DFT results

ωB97X-D3(BJ) gives gaseous WF4Cl2⁺ (doublet, cation of: dichlorotetrafluorotungsten) a q_Hirshfeld(W) of 0.99 e, a lowest F Hirshfeld atomic charge of -0.10 e, a most positive F net atomic charge by Hirshfeld partitioning of -0.07 e, a Hirshfeld charge q(Cl) per atom of 0.18 e, a Hirshfeld spin population on the W atom of 0.00 and a per-atom F Hirshfeld spin population of 0.00.
r2SCAN gives Al_{Hf}-N_{O} in ferroelectric orthorhombic hafnium(IV) oxide (in its lowest form at each charge) (remark: the supercell may bias an open shell's anisotropy; not checked against measurements) a lowest principal elastic dipole moment at charge +3 and E_F = E_v (positive sign: defect expands the lattice) of -0.7 eV, a P_2 (principal elastic dipole components ordered P_1 ≤ P_2 ≤ P_3, positive = expansive), q = +3, E_F = E_VBM of 2.6 eV and an elastic dipole tensor, max. principal value (q = +3, E_F at VBM, > 0 for expansion) of 7.6 eV.
B3LYP-D4/C-PCM gives the transition state in the aqueous cleavage of the Ge-H bond of GeH(GeH3)2-H (a cluster model of germanium) by HF with H3O⁺ (3 further explicit waters, etchant at 1 mol/L, its parts already together, direct path with no adduct; at this point: Ge-F forms, Ge-H breaks and 3 H transfers) a germanium–hydrogen separation along the bond to the leaving group of 1.789 Å, a magnitude of the imaginary vibrational frequency of 734 cm-1, an interatomic distance r(Ge-F) for the developing bond of 2.263 Å and an angle between the forming bond and the leaving-group bond of 173 degrees.
DD-PBE0 on HSE06 geometries predicts that Ti on Si's site next to interstitial H in β-Si3N4 [P63/m] (charge 0, spin 1/2, about Cs symmetry, nucleus: Si with 4 N at 1.67 to 1.78 Å, 2.81 Å from the atom with the most spin) has a ∫(ρ↑ − ρ↓) dV over the atom's Voronoi cell of 0.009 electrons.
HISS predicts that N_O in amorphous In-Zn oxide (In:Zn = 2:1) (at an O site originally bonded to Zn at 1.90 Å, In at 2.05 Å, In at 2.08 Å) (remark: a learned potential made the glass; not checked against measurements, and a related check on crystals missed; a single hole may be bound too weakly; one site in one model; includes a lasting rearrangement of the glass) has a trap depth E_c − E_t (0/−1) of 0.79 eV and a trap level E_t − E_v (0/−1) of 2.04 eV.
r2SCAN+rVV10//rev-vdW-DF2 gives CH3OH(ads) on IrAl(110) with Al/Ir termination (remark: the same calculation in rev-vdW-DF2 missed its lab check on binding energies) a Gibbs adsorption energy within the harmonic approximation at 200 °C and 10 Pa of 0.32 eV, a Gibbs adsorption energy within the harmonic approximation at 300 °C and 10 Pa of 0.56 eV and a Gibbs adsorption energy within the harmonic approximation at 400 °C and 10 Pa of 0.79 eV.
r2SCAN+rVV10 gives ZrO2 in the tetragonal P42/nmc structure with Lu replacing 6.25% of the cations, charge-balanced by vacancies on 1.56% of the O sites (clamped to the polar phase's (111) plane at +2% biaxial strain, in its own lowest orientation, one quasi-random Zr30Lu2O63 cell) (remark: not checked against measurements; the tetragonal cell is distorted, and is tetragonal only on average) a theoretical energy band gap (counting any defect levels) of 4.46 eV.
r2SCAN on r2SCAN+rVV10 geometries gives an O atom (bonded to C and Si) of gaseous methoxytrimethylsilane (SiMe3(OMe)) (isolated molecule) a ground-state Bader charge of O of -1.39 e and a QTAIM charge of O in the presence of the core hole, including the hole's charge of -0.77 e.